First-principles data

| crystal | symmetry | method | result |
|---|---|---|---|
| rhombohedral Al$_{10}$MgO$_{16}$ | R3m | QSGW with the vertex | band gap by QSGW with the vertex 9.12 eV |
| rhombohedral Sb$_2$TeSe$_2$ | R3m | QSGW with the vertex | band gap by QSGW with the vertex 0.64 eV; least direct gap by QSGW with the vertex 0.64 eV |
| Ag3PSe4 | Pmn21 | QSGW with the vertex | band gap by QSGW with the vertex 1.71 eV; least direct gap by QSGW with the vertex 1.87 eV |
| MgAl2GeN4 | I-42m | QSGW with the vertex | band gap by QSGW with the vertex 5.92 eV; least direct gap by QSGW with the vertex 5.92 eV |
| tetragonal In$_2$AgSbTe$_2$ | I$\bar{4}$m2 | QSGW with the vertex | band gap by QSGW with the vertex 0.62 eV; least direct gap by QSGW with the vertex 0.62 eV |
| alpha-AlLiO$_2$ | - | QSGW with the vertex | band gap by QSGW with the vertex 10.58 eV; least direct gap by QSGW with the vertex 10.68 eV |
| cubic La$_2$SrO$_4$ | Fd$\bar{3}$m | QSGW with the vertex | band gap by QSGW with the vertex 6.69 eV; least direct gap by QSGW with the vertex 6.69 eV |